First-principles data

I4/mmm Ba$_{4}$As$_{2}$O (001)/Ia$\bar{3}$ Gd$_{2}$O$_{3}$ (110) / r²SCAN+rVV10 with HSE06 band edges (remark: 4f levels left out) / band offset VBM(Ba$_{4}$As$_{2}$O) − VBM(Gd$_{2}$O$_{3}$) 3.01 eV / band offset CBM(Ba$_{4}$As$_{2}$O) − CBM(Gd$_{2}$O$_{3}$) -1.25 eV
I$\bar{4}$2m NiSi$_{3}$P$_{4}$ (102)/P2$_{1}$/m ZrS$_{3}$ (001) / r²SCAN+rVV10 with HSE06 band edges / band offset VBM(NiSi$_{3}$P$_{4}$) − VBM(ZrS$_{3}$) 1.19 eV / band offset CBM(NiSi$_{3}$P$_{4}$) − CBM(ZrS$_{3}$) 0.13 eV
F$\bar{4}$3m GaAs (110)/F$\bar{4}$3m GaP (110) / HSE06 / band offset VBM(GaAs) − VBM(GaP) 0.58 eV
I$\bar{4}$2d CdGeAs$_{2}$ (100)/F$\bar{4}$3m AlAs (100), fit 2 / HSE06 (remark: not checked against measurements) / band offset VBM(CdGeAs$_{2}$) − VBM(AlAs) 0.57 eV / band offset CBM(CdGeAs$_{2}$) − CBM(AlAs) -0.96 eV